DFT results

| Formula | Space group | System | lab value | Method | Remark | Result |
|---|---|---|---|---|---|---|
| ferroelectric lithium metatantalate | - | selenium dopant on an oxygen site, 1 out of 24 | undoped LiTaO3 (R3c): band gap = 4.8 eV | OFR2 | - | calculated largest energy gap near the Fermi level 2.029 eV; calculated energy of the lowest unoccupied state relative to the highest occupied state 2.029 eV |
| Sr2Pt2GaAl | Ibam | - | - | PET-OMAD-S (machine-learned potential) | without LO-TO splitting | highest Γ-point phonon frequency 311 cm⁻¹ |
| La8AgCu2 | C2/m | (010) surface, 7.7 Å film | - | HSE06 | doubtful: it includes the strain energy of another functional's geometry | E_surf 0.79 J/m² |
| orthorhombic Hf6AlInP2 | Amm2, #38 | - | - | HSE06 | - | heat of formation -0.71 eV/atom |
| triclinic Re2SeTe3 | P-1, #2 | neutral selenium monovacancy, supercell size: 36 atoms | - | DD-RSH-CAM | - | calculated largest energy gap near the Fermi level 0.449 eV; calculated energy of the lowest unoccupied state relative to the highest occupied state 0.449 eV |
| tetragonal PtAuCuIn | I-4m2, #119 | - | - | r2SCAN | - | a 4.014 Å; c lattice constant 7.969 Å |
| monoclinic SnV2S6 | C2/m, #12 | - | - | PBEsol+DMFT | - | largest persistent d-electron local moment in the paramagnet 0.595 μB; largest instantaneous d-shell magnetic moment 1.845 μB; ratio of the quasiparticle effective mass to the band mass 1.512 |
| K2HgSnSe4 | I-42m | (001) surface, 10.4 Å film | - | MS1 | doubtful: it includes the strain energy of another functional's geometry | E_surf 0.56 J/m² |
| orthorhombic barium chromate(VI) (BaCrO4) | Cmcm, #63 | (001) slab, 7.9 Å thin film | bulk BaCrO4 (Pnma): band gap = 2.6 eV | HSE06 | - | calculated direct gap E_g,dir 4.281 eV |
| monoclinic Zn3SSeTe | Pm, #6 | - | - | HSE06 | - | a 7.045 Å; unit-cell edge length b 4.078 Å; c lattice constant 9.967 Å |
| rhombohedral Ni2AuSn4 | R-3m, #166 | cadmium dopant on a gold site, 1 out of 4 | - | HSE06 | - | density of states N(E) averaged over approximately E_F ± 0.4 eV 0.314 states/eV per atom |
| thortveitite-type indium digermanate | - | cadmium dopant on a germanium site, 1 out of 6 | undoped In2Ge2O7 (C2/m): band gap = 4.43 eV | OFR2 | doubtful | calculated largest energy gap near the Fermi level 0.911 eV |
| rhombohedral CaMgP2Se6 | R3, #146 | two-dimensional structure, 4-layer slab | - | r²SCAN+D3(BJ) | - | cleaving energy 0.28 J/m² |
| trigonal Mg3Y3PtPd2 | P31m, #157 | - | - | HISS | - | density of states N(E) averaged over approximately E_F ± 0.4 eV 0.569 states/eV per atom |
| monoclinic K2CaSnO4 | P2/m, #10 | chlorine dopant on an oxygen site (next to 1 Ca and 2 Sn), 1 out of 16 | - | BLYP | doubtful: it includes the strain energy of another functional's geometry | substitution energy E_sub 2.02 eV |
| Y3Pt2Si3 | Cmcm | As substituting for Si (9-fold site), 1 in 18 | - | r²SCAN+SOC | doubtful: it includes the strain energy of another functional's geometry | substitution energy E_sub -0.72 eV |
| cubic copper trifluoride (CuF3) | Im-3, #204 | cadmium dopant on a copper site, 1 out of 8 | - | HSE06 | doubtful: the cells may differ in a second way, such as a distortion that only some of them made, so their differences needn't come from the stated change | density of states N(E) averaged over approximately E_F ± 0.4 eV 0.165 states/eV per atom |
| trigonal Cs2NaMnH6 | P-3m1, #164 | (11-20) slab, 9.3 Å thin film | - | r2SCAN | - | E_surf 0.26 J/m² |
| orthorhombic BaTeSe | Imm2, #44 | - | - | PBEsol | - | mean atomic volume 34.3 Å^3/atom |
| Rh4NiIn5 | P4/mmm | - | - | SevenNet-l3i5 (machine-learned potential) | - | mean atomic volume 16.8 Å^3/atom |
| tetragonal CaScAu4 | P4/mmm, #123 | - | - | PBEsol | - | mean atomic volume 19.1 Å^3/atom |
| monoclinic PdNb2S2Se4 | C2/m, #12 | neutral selenium monovacancy (next to 2 Nb and 1 Pd), 27-site supercell, all Δμ = 0 relative to the elemental phases | - | r2SCAN | doubtful: it includes the strain energy of another functional's geometry | defect formation energy 2.38 eV |
| Ag9GaSn17 | I4mm | - | - | HSE06 | - | density of states N(E) averaged over approximately E_F ± 0.4 eV 0.339 states/eV per atom |
| orthorhombic CaNbBi2O8 | Cmmm, #65 | (010) slab, 3.6 Å thin film | - | HSE12 | - | calculated E_gap 0.00 eV |